Calculated properties

Crystal	System	Functional	Remark	Result
scission of COOH* into CO2* and H* on the (011) face of PtSi terminated by Si (axes b < a < c)	-	optB88-vdW//rev-vdW-DF2	not checked against measurements	surface reaction energy ΔE, each adsorbate in its own cell -0.58 eV
InGaZnO4 in the amorphous state	O atom (bonded to 1 In, 1 Ga and 2 Zn; 2.84 Å from the defect) at an O vacancy holding one H (charge +1; as H on metal; the missing O was bonded to 1 In and 3 Zn; nearest metals Zn at 1.9 Å, Zn at 2.0 Å, In at 2.0 Å, Zn at 2.8 Å and Zn at 3.3 Å)	DFT (r2SCAN)	such values missed their lab check; a learned potential made the glass; includes a lasting rearrangement of the glass	NQCC C_Q for ¹⁷O 2.36 MHz; asymmetry ηQ of the quadrupole coupling tensor 0.76